First-principles data

* Ga3AlP3Sb [No. 38], neutral Al-on-P antisite (Al(P)) (next to 4 Ga), 32-atom cell, from the pure elements: DFT-HSE06 (remark: doubtful: it includes the strain energy of another functional's geometry) formation energy 2.7 eV
* YNb2Pd9 [No. 123], neutral Nb-on-Pd antisite (Nb(Pd)) (site 3 of 4), 24-atom cell, from the pure elements: AM05 (remark: doubtful: it includes the strain energy of another functional's geometry) formation energy 0.0 eV
* Ni9In2Sb [No. 123], neutral Ni-site vacancy (V(Ni)) (site 4 of 4), 48-atom cell, from the pure elements: DFT-r2SCAN formation energy 0.9 eV
* CaLa2Si2 [No. 127], neutral B interstitial (B(i)), 30-atom cell, from the pure elements: DFT-r2SCAN formation energy 1.3 eV
* MgLa4Zn [No. 123], neutral Mg-site vacancy (V(Mg)), 24-atom cell, from the pure elements: r²SCAN+SOC (remark: doubtful: it includes the strain energy of another functional's geometry) formation energy 1.1 eV
* LaAuS2 [No. 51], neutral interstitial S (S(i)), 32-atom cell, from the pure elements: DFT-r2SCAN formation energy 0.6 eV
* Ba2PtZn3Ga4 [No. 115], neutral Ga-site vacancy (V(Ga)) (site 2 of 3), 30-atom cell, from the pure elements: DFT-PBEsol formation energy 1.0 eV
* Mg2RuSn [No. 194], neutral Mg-on-Ru antisite (Mg(Ru)), 32-atom cell, from the pure elements: PET-OMAD-S (machine-learned potential) formation energy 0.7 eV
* InGa5AlSb7 [No. 8], neutral Sb-site vacancy (V(Sb)) (site 5 of 7), 42-atom cell, from the pure elements: DFT-HSE06 (remark: doubtful: it includes the strain energy of another functional's geometry) formation energy 2.5 eV
* Zr3Ta3Al2C4 [No. 156], neutral Zr-site vacancy (V(Zr)) (site 3 of 3), 36-atom cell, from the pure elements: DFT-PBEsol formation energy 6.3 eV
* SnGe9Si2 [No. 115], neutral F interstitial (F(i)), 48-atom cell, from the pure elements: DFT-PBEsol formation energy -2.1 eV
* HfPd3 [Pm-3m], neutral Pd vacancy, 32-atom cell, Hf-rich: PET-MAD-S 1.6 (machine-learned potential) formation energy 1.2 eV
* CaCo2SiGe [No. 107], neutral N interstitial (N(i)), 25-atom cell, from the pure elements: r²SCAN+SOC formation energy -0.1 eV
* C14 Be2W [No. 194], neutral W-site vacancy (V(W)), 36-atom cell, Be-rich: SOGGA (remark: doubtful: it includes the strain energy of another functional's geometry) formation energy 3.6 eV
* WCl4 [No. 12], neutral W-site vacancy (V(W)), 40-atom cell, Cl-rich: DFT-r2SCAN (remark: doubtful: it includes the strain energy of another functional's geometry) formation energy -0.8 eV
* Zr8C3N4 [No. 12], neutral interstitial N (N(i)), 30-atom cell, from the pure elements: PET-OMat-S (machine-learned potential) formation energy -3.5 eV
* Ti2Al5 [No. 2], neutral Al-on-Ti antisite (Al(Ti)), 28-atom cell, Al-rich: DFT-r2SCAN formation energy -0.5 eV
* Y6In2NO [No. 225], neutral In-site vacancy (V(In)), 40-atom cell, from the pure elements: MACE-MPA-0 (machine-learned potential) formation energy 3.3 eV
* TiAu9 [No. 12], neutral Au-site vacancy (V(Au)) (site 2 of 5), 30-atom cell, Au-rich: DFT-PBEsol formation energy 0.7 eV
* Pb6S3Se2Te [No. 164], neutral Se-on-S antisite (Se(S)) (site 2 of 2), 36-atom cell, from the pure elements: DFT-PBEsol formation energy 0.1 eV
* In4Ga3As6Sb [No. 160], neutral Sb-on-In antisite (Sb(In)) (site 4 of 4), 42-atom cell, from the pure elements: DFT-r2SCAN formation energy 2.2 eV
* In7P2Sb5 [No. 8], neutral Sb-site vacancy (V(Sb)) (site 1 of 5), 42-atom cell, from the pure elements: DFT-HSE06 (remark: doubtful: it includes the strain energy of another functional's geometry) formation energy 2.6 eV
* La2Zn4Ga3Sn [No. 115], neutral B interstitial (B(i)), 30-atom cell, from the pure elements: SevenNet-0 (machine-learned potential) formation energy 1.9 eV
* VMnGa [No. 107], neutral Ga-site vacancy (v(Ga)), 27-atom cell, from the pure elements: DFT-r2SCAN formation energy 2.3 eV